Compound & Space group & Case & Method & Remark & Result \\
\hline
antiperovskite Ca3SnO & - & erbium-on-calcium substitution & r²SCAN with HSE06 band edges & 4f levels left out & ε(1+/0) − Ev 0.37 eV; donor ionization energy (1+/0) 0.00 eV \\
BaLa2ZnS5 & #140 & vacant zinc site & r²SCAN with HSE06 band edges & - & ε(2+/0) − Ev 0.56 eV; Ec − ε(2+/0) 1.78 eV; ε(0/2−) − Ev 0.83 eV; Ec − ε(0/2−) 1.50 eV \\
CaMg(AsO4)F & C2/c & Si on As's site & HSE06 & - & acceptor ionization energy (0/1−) 1.40 eV; Ec − ε(0/1−) 4.92 eV \\
BaCuScTe2Se & #63 & zirconium-on-scandium substitution & r²SCAN+rVV10 with HSE06 band edges & further charges may be stable & ε(1+/0) − Ev 0.78 eV; donor ionization energy (1+/0) 0.24 eV \\